| Formula | Symmetry | Functional | Bulk modulus K [GPa] |
|---|---|---|---|
| Co7Ir3 | Amm2, #38 | r²SCAN | 215 |
| Cr2Ni9Zn | P4/mmm, #123 | r²SCAN | 192 |
| Er2Co(SO4)2(TeO3)2 | P-1, #2 | r2SCAN+U | 52 |
| magnesium metaborate (MgB2O4) | C2/c, #15 | r²SCAN | 166 |